DFT results

Calculations on CsTiTe2 (space group C2/c, no. 15) with sX-LDA yield a maximum spin magnetic moment on a single atom of 1.122 μB.

With optB88-vdW, we obtain for scandium incorporated on the gallium sublattice in SC16 GaAs (1 out of 16) (remark: doubtful: it includes the strain energy of another functional's geometry) a substitution energy E_sub of -1.35 eV.

With hybrid DFT (HSE06), we obtain for the (010) surface of Y3Sc2InN6 (space group Cmmm) (21.3 Å film) a mean nearest-neighbour distance of 2.284 Å, a film thickness t from the outermost nuclear positions of 19.07 Å and a minimum nearest-neighbour distance of 2.165 Å.

With DFT-PBEsol, we obtain for the (101) Hf4SiP surface (space group P4/mcc, no. 124) (4.0 Å thick layer) a WF of 3.59 eV.

With hybrid DFT (HSE06), we obtain for La2Pd3TiSn4 (space group C222, no. 21) a D(E) averaged from about 0.4 eV below to about 0.4 eV above EF of 0.376 states/eV per atom.

With PET-OMAD-S (machine-learned potential), we obtain for Ti3NbAl6Pt6 (space group Pmm2) a vt (polycrystal) of 2.657 km/s and a Debye temperature ΘD from the average sound velocity of 356.9 K.

Calculations on Zr2TaVNb12 (space group Imm2, no. 44) with r2SCAN+SOC yield a D(E) averaged from about 0.4 eV below to about 0.4 eV above EF of 1.401 states/eV per atom.

Calculations on Ru3GaAl2 (space group Cmmm, no. 65) with OFR2 yield a calculated bandgap of 0.00 eV.

With EAM (force field), we obtain for FeCoPt4Ni2 (space group I4/mmm, no. 139) a G_VRH of 57.21 GPa, a Young's modulus (Voigt–Reuss–Hill average) of 157.8 GPa, a C11 of 282.4 GPa, a C12 of 189.4 GPa, a C13 of 199.9 GPa and a C33 of 230.5 GPa.

Calculations on a neutral cesium vacancy in CsLaSTe (space group R3m, no. 160) (supercell of 28 atoms) with hybrid DFT (HSE06) yield a calculated maximum gap around the Fermi energy of 2.413 eV and a calculated energy of the lowest unoccupied state relative to the highest occupied state of 0.000 eV.

Calculations on Ta2NbW3 (space group Cmmm, no. 65) with r2SCAN+D3(BJ) yield a D(E) averaged from about 0.4 eV below to about 0.4 eV above EF of 0.734 states/eV per atom.

With DFT (r2SCAN), we obtain for gold incorporated on the copper sublattice (site 2 of 2) in Co3AgCu (space group Pm, no. 6) (1 out of 8) a D(E) averaged from about 0.4 eV below to about 0.4 eV above EF of 0.701 states/eV per atom, a spin polarization near the Fermi level of -61.83 %, a total spin moment ms of the cell of 44.74 μB and a maximum spin magnetic moment on a single atom of 2.034 μB.